intermediate of the gas-phase ligand exchange W((CH3)3CN)2(N(CH3)2)2 + AlH3 → WH((CH3)3CN)2(N(CH3)2) + AlH2(N(CH3)2), spin multiplicity 1, containing both the breaking and the forming bonds; ωB97X-D3(BJ); aluminum–nitrogen distance for the bond that the reaction forms: 1.93 angstrom; aluminum-nitrogen bond order from Mayer analysis for the bond that the reaction forms: 0.66
post-reaction complex of the gas-phase silylation Al(N(CH₃)₂)3 + Si₂H₆ → Al(N(CH₃)₂)2(SiH₃) + SiH₃N(CH₃)₂, multiplicity = 1; ωB97X-D3(BJ); d(Al–N) for the bond broken by the reaction: 1.99 angstrom; aluminum-nitrogen bond order from Mayer analysis for the bond that the reaction breaks: 0.58; length of the silicon–silicon bond that breaks during the reaction: 4.21 angstrom; Mayer bond order of the Si-Si bond cleaved in the reaction: 0.00; aluminum–silicon distance for the bond that the reaction forms: 2.44 angstrom; aluminum-silicon bond order from Mayer analysis for the bond that the reaction forms: 0.98
AlN cluster model AlF₂(H₂O)-NHAl(OH)₂(H₂O) in the intermediate state of its Al–N bond-breaking reaction with HCl in water, 3 further explicit waters, etchant at 1 mol/L, its parts already together, a path on which the metal first binds the new group; at this point: with the bond whole and a new group other than water on the metal; B3LYP-D4/C-PCM; d(Al–N) for the bond to the leaving group: 1.988 angstrom; aluminum–chlorine distance in the new bond: 2.351 angstrom; ∠(new bond, bond to LG): 94 deg
intermediate of the gas-phase ligand exchange Sc(N(CH3)2)3 + Al(CH3)3 → Sc(N(CH3)2)2(CH3) + Al(N(CH3)2)(CH3)2, spin multiplicity 1, containing both the breaking and the forming bonds; ωB97X-D3(BJ); aluminum–nitrogen distance for the bond that the reaction forms: 1.95 angstrom; aluminum-nitrogen bond order from Mayer analysis for the bond that the reaction forms: 0.57